Simulation summary

At the DFT-r2SCAN level, a (1 0 0)-oriented surface of SrHfPt intermetallic [P4/nmm, #129] (7.0 Å thick film) shows a WF of 3.06 eV.

At the DFT-r2SCAN level, a (100)-oriented slab of La₃B₂N₄ (thickness ≈ 7 Å) shows a WF of 2.83 eV.

At the vdW-DF-cx level, the (11-20) surface of AgCu [R-3m] (6.9 Å film) shows a WF of 4.13 eV.

According to DFT-r2SCAN, a (0 0 1)-oriented surface of BaPtAl₂ intermetallic [Cmcm, #63] (11.0 Å thick film) has a WF of 3.33 eV.

According to mBEEF, a (1 1 0)-oriented surface of yttrium indium nitride (Y₂InN) [Cmcm, #63] (10.3 Å thick film) has a WF of 3.18 eV.

At the DFT-HSE06 level, a (10-10)-oriented surface of GdCuCd intermetallic [P-62m, #189] (6.4 Å thick film) shows a WF of 3.18 eV.

At the DFT-HSE06 level, a (11-20)-oriented Zr₂PbC MAX phase surface (6.7 Å thick film) shows a WF of 3.26 eV.

At the TM level, the (100) surface of Y2Rh2Au [P4/mbm] (10.7 Å film) shows a WF of 3.26 eV.

At the r2SCAN+SOC level, the (101) surface of La4Sc [I4/mmm] (3.6 Å film) shows a WF of 2.92 eV.

According to DFT-PBEsol, a (0 0 1)-oriented surface of manganese iron boride (MnFeB₃) [Cmcm, #63] (8.8 Å thick film) has a WF of 5.45 eV.

At the DFT-HSE06 level, a (0 1 0)-oriented surface of ruthenium bismuth antimonide (RuBiSb) [P2₁/c, #14] (10.2 Å thick film) shows a WF of 4.60 eV.

At the r2SCAN+rVV10 level, a (0001)-oriented surface of nickel selenide (NiSe) [P6₃/m, #176] (7.5 Å thick film) shows a WF of 4.85 eV.

According to DFT (LDA), a (110)-oriented slab of PtPdCu₂ intermetallic (~8 Å thick, outermost Cu replaced by Ag) has a WF of 5.17 eV.

At the DFT-HSE06 level, a (1 0 0)-oriented surface of Pd₃Bi intermetallic [Pmma, #51] (16.4 Å thick film) shows a WF of 4.55 eV.

At the DFT-PBEsol level, a (1 0 0)-oriented surface of yttrium telluride (YTe₂) [P4/nmm, #129] (11.0 Å thick film) shows a WF of 5.15 eV.

According to DFT-r2SCAN, the (311) surface of Cr [Im-3m] (11.5 Å film) has a WF of 4.09 eV. In the lab, Cr (α, bcc, Im-3m) shows a work function of 4.5 eV.

At the TM level, the (100) surface of PtSi2 [Pnnm] (11.3 Å film) shows a WF of 4.84 eV.

At the AM05 level, a (1 0 0)-oriented HfCuSiAs surface [P4/nmm, #129] (5.4 Å thick film) shows a WF of 4.47 eV.

At the HSEsol+SOC level, a (10-10)-oriented surface of Ta₂RuAl₃ intermetallic [P6₃/mmc, #194] (4.4 Å thick film) shows a WF of 4.00 eV.

At the DFT-PBEsol level, a (0 1 0)-oriented surface of PdNiSn₄ intermetallic [P2₁/c, #14] (3.5 Å thick film) shows a WF of 4.28 eV.

According to DFT-HSE06, a (1 1 0)-oriented surface of LaAu₂ intermetallic [Imma, #74] (7.8 Å thick film) has a WF of 3.34 eV.

According to DFT-r2SCAN, the (101) surface of Ti5Te4 [I4/m] (10.3 Å film) has a WF of 3.63 eV.

At the TM level, a two-dimensional crystal of tin titanium niobium sulfide (SnTiNb₂S₈) shows a WF of 5.77 eV.

At the HISS level, the (100) surface of YIr2P2 [P4/nmm] (6.1 Å film) shows a WF of 4.28 eV.

According to optB88-vdW, a (10-11)-oriented surface of CaMg₃ intermetallic [P6₃/mmc, #194] (11.8 Å thick film) has a WF of 3.64 eV.

According to DFT (LDA), a (1 0 0)-oriented surface of TiCoSn intermetallic [Pnma, #62] (12.4 Å thick film) has a WF of 4.32 eV.

According to DFT-r2SCAN, a (1 0 0)-oriented surface of tin telluride (SnTe₅) [P2/m, #10] (16.4 Å thick film) has a WF of 5.26 eV.

At the HISS level, a (10-10)-oriented surface of CoAl₅ intermetallic [P-3m1, #164] (12.1 Å thick film) (remark: doubtful) shows a WF of 4.12 eV.

At the vdW-DF2 level, a (1 0 0)-oriented surface of Ni₂Cu₁₃ intermetallic [P-1, #2] (8.1 Å thick film) shows a WF of 4.69 eV.

According to DFT-r2SCAN, a (1 0 0)-oriented surface of NbPt₂ intermetallic [Immm, #71] (5.6 Å thick film) has a WF of 4.70 eV.

According to DFT-r2SCAN, the (110) surface of Y2CoZn [P4/mmm] (9.6 Å film) (remark: doubtful) has a WF of 3.37 eV.

According to DFT-PBEsol, a (10-10)-oriented surface of V₅Cr intermetallic [P6₃/mmc, #194] (8.5 Å thick film) has a WF of 4.37 eV.